Computed values

r2SCAN run on Cd1 Pd2 Ti1 (space group P4/mmm), on the lattice of TiPd2In finished: mean distance to the nearest neighbour = 2.748 Å, mean distance from the Cd site to its 14 nearest neighbours = 3.027 Å
PBEsol run on Cr1 Ni2 (space group P63/mmc), on the lattice of CrRh2 finished: mean distance to the nearest neighbour = 2.532 Å, mean distance from the Ni site to its 12 nearest neighbours = 2.648 Å
r2SCAN run on Hg2 Mg1 Te4 Zn1 (space group Pmm2), on the lattice of CdHg2ZnTe4 finished: mean distance to the nearest neighbour = 2.740 Å, mean distance from the Mg site to its 4 nearest neighbours = 2.805 Å
rVV10 run on Ge1 S2 Se2 Ti1 (space group C2/m), on the lattice of SiGeS2Se2 finished: mean distance to the nearest neighbour = 2.515 Å, mean distance from the Ti site to its 6 nearest neighbours = 2.459 Å
HSE06 run on Ca3 Ge1 O1 (space group Imma), +2.25% biaxial strain in the (001) plane, other dimensions held finished: mean distance to the nearest neighbour = 2.546 Å, shortest distance from O to its first shell of neighbours = 2.394 Å, longest distance from O to its first shell of neighbours = 2.422 Å
r2SCAN run on Zr2PdZn3In2 (space group P-4m2), on the lattice of Zr2PdCu3In2 finished: mean distance to the nearest neighbour = 2.764 Å, mean distance from the Zn site to its 8 nearest neighbours = 2.790 Å
r2SCAN run on Hf1 Lu2 N3 (space group P-3m1), on the lattice of Y2HfN3 finished: mean distance to the nearest neighbour = 2.348 Å, mean distance from the Lu site to its 6 nearest neighbours = 2.409 Å
r2SCAN run on F5 Fr2 Rh1 (space group P4/mmm), -3% biaxial strain in the (001) plane, other dimensions held finished: mean distance to the nearest neighbour = 2.264 Å, shortest distance from Rh to its first shell of neighbours = 1.976 Å, longest distance from Rh to its first shell of neighbours = 2.031 Å
HSE06 run on S2 Se3 Sr6 Te1 (space group C2/m), on the lattice of Ba6Se3TeS2 finished: mean distance to the nearest neighbour = 3.207 Å, mean distance from the Sr site to its 6 nearest neighbours = 3.318 Å
HSE06 run on Sr2Y2O5 (space group C2/m), on the lattice of Sr2Sc2O5 finished: mean distance to the nearest neighbour = 2.167 Å, mean distance from the Y site to its 5 nearest neighbours = 2.151 Å
HSE06+D3 run on Al1 Cl1 S1 (space group P3m1), +1.5% uniaxial strain along [1-100], other dimensions held finished: mean distance to the nearest neighbour = 2.152 Å
r2SCAN run on C2 Hf1 N1 V2 (space group P3m1), on the lattice of HfTi2C2N finished: mean distance to the nearest neighbour = 2.161 Å, mean distance from the V site to its 6 nearest neighbours = 2.186 Å